Calculated properties

Formula & System & Theory & Effective coordination number of gallium & Average bond distance of Ga to its bonded neighbors [Å] & Effective coordination number of zirconium & Average bond distance of Zr to its bonded neighbors [Å] & Effective coordination number of nitrogen & Average bond distance of N to its bonded neighbors [Å] \\
\hline
wurtzite-structure GaN with 12.5% cation-site occupancy by zirconium and 4.17% charge-compensating metal-site vacancies & stress-free, Ga$_{40}$Zr$_6$N$_{48}$ SQS supercell, one configuration & r²SCAN+rVV10 & 4.0 & 1.949 & 4.0 & 2.072 & 3.8 & 1.960 \\